crystal  symmetry  theory  volume [Å³ per atom]
Sc2TcO5  C2/m  r2SCAN  11.5
MnTaO2F4  P1, no. 1  r²SCAN+U  14.0
LaPtGe  P6_3/mmc, no. 194  r2SCAN  23.1
D03 Fe3Co  Fm-3m, no. 225  r2SCAN  11.4
Cs2Pt  P6_3/mmc, no. 194  r2SCAN  38.0
CeGdSc2O6  Pmc2_1, no. 26  r²SCAN+U  12.8
Pb2ThO4  P4/nmm, no. 129  r2SCAN  18.4
NbVO4  P-421m  r²SCAN+rVV10  10.9
K2Cu3ScO6  R-3m, no. 166  r2SCAN  16.1
CsCaSbSe4  P21  r2SCAN  34.6
LuMg3  P3m1, no. 156  r2SCAN  24.3
Li3LuBi2  P-3m1, no. 164  r2SCAN  22.1
Cs2AgVTe4  Fddd, no. 70  PBE  41.5
RhPt2Al2  I4/mmm, no. 139  r2SCAN  14.1
elpasolite K2NaFeF6  -  r2SCAN  14.2
NbIn4S2  P3m1, no. 156  r2SCAN  23.4